Simulation summary

Q: What does DFT (r2SCAN) give for LiCePd₂P₂ (space group P3̄m1)?
A: The average volume per atom is 16.4 Å³/atom.

Task: estimate the r2SCAN+rVV10 result for LiAgI₂ (space group Pmc2₁).
Answer: average volume per atom 33.2 Å³/atom

Q: What does optB86b-vdW give for Te₃I₄Br₄ (space group C2/m)?
A: The average volume per atom is 37.9 Å³/atom.

Task: estimate the DFT (r2SCAN) result for LiSiAsS (space group P3m1).
Answer: average volume per atom 20.5 Å³/atom

Task: estimate the DFT-PBEsol result for CaNiZnSi (space group Cmcm).
Answer: average volume per atom 17.2 Å³/atom

Q: What does DFT (r2SCAN) give for Tb₂Pd₂In (space group Immm)?
A: The average volume per atom is 22.1 Å³/atom.

Task: estimate the DFT (r2SCAN) result for NaLi2Pd4H (space group I4mm).
Answer: average volume per atom 13.2 Å³/atom

Task: estimate the r2SCAN+rVV10 result for LiTl₂VO₄ (space group Cmc2₁).
Answer: average volume per atom 16.0 Å³/atom

Q: What does DFT (r2SCAN) give for LiYPb (space group P6̄m2)?
A: The average volume per atom is 24.0 Å³/atom.

Task: estimate the DFT (r2SCAN) result for LuYSb₂ (space group R3̄m).
Answer: average volume per atom 29.0 Å³/atom

Task: estimate the DFT (r2SCAN) result for Os2B (space group P63/mmc).
Answer: average volume per atom 11.6 Å³/atom

Q: What does DFT (r2SCAN) give for Li12SnSb3 (space group Pm-3m)?
A: The average volume per atom is 17.6 Å³/atom.

Q: What does DFT (r2SCAN) give for zinc-blende BeSe?
A: The average volume per atom is 17.3 Å³/atom.

Q: What does DFT-PBEsol give for Zr₂CuP₂ (space group P6₃/mmc)?
A: The average volume per atom is 16.0 Å³/atom.

Q: What does DFT-PBEsol give for Li₂MoOsAl₄ (space group P4/mmm)?
A: The average volume per atom is 14.0 Å³/atom.

Task: estimate the r2SCAN+rVV10 result for HgZn₃O₄ (space group P2₁).
Answer: average volume per atom 12.8 Å³/atom